{"formula": "BiSbSTe2", "sg": "No. 160", "xc": "PBE+D3(BJ)", "calculated gap between filled and empty levels [eV]": 0.184}
{"formula": "SnSSe", "sg": "No. 12", "xc": "LDA", "energy of formation [eV per atom]": -0.40}
{"formula": "MoWO5", "sg": "No. 38", "xc": "PBEsol", "calculated band gap [eV]": 0.00}
{"formula": "ordered Mg0.5Hg0.5Se", "sg": "No. 160", "case": "(11-20) slab, 10.7 Å slab", "xc": "rVV10", "ionization potential [eV]": 5.74}